Simulation summary

hydroxylated monoclinic HfO2(-111), with 2.3 terminal OH and 2.3 bridging OH per nm², surface Hf atom (bonded to 7 O; 1.6 Å below the adsorbate-free surface's top heavy atom) beside intact adsorbed GeCl4, coverage 0.76 per nm²
functional: HSE06 ΔSCF on r2SCAN+rVV10 geometries
remark: its lab check passed, but had no case like this; at best metastable, as a reacted form is lower; less sure for a transition metal in a compound
core-level Hf 4f7/2 binding-energy shift (relative to the substrate's own line): 0.26 eV